Calculated properties

1. orthorhombic ordered Mg₀.₂₅Cd₀.₇₅O [No. 47]: AM05 electronic DOS in a window of about ±0.2 eV centered on the Fermi energy 0.085 states/eV per atom
2. trigonal MgLuAu₂Zn₂ [No. 164], lattice parameters set to MgLaAu₂Zn₂ values: HSE12 electronic DOS in a window of about ±0.2 eV centered on the Fermi energy 0.340 states/eV per atom
3. hexagonal Sc₃GaN [No. 194]: DFT-PBEsol electronic DOS in a window of about ±0.2 eV centered on the Fermi energy 0.889 states/eV per atom, Voigt–Reuss–Hill shear modulus 55.91 GPa, Young's modulus (Voigt–Reuss–Hill average) 138.9 GPa, c11 198.1 GPa, c12 42.10 GPa, c13 31.41 GPa
4. cubic Ca₃InO [No. 221]: DFT-r2SCAN electronic DOS in a window of about ±0.2 eV centered on the Fermi energy 0.650 states/eV per atom, isotropically averaged Drude plasma energy 3.844 eV, bulk resistivity × MFP, directional mean 15.61 10⁻¹⁶ Ω m²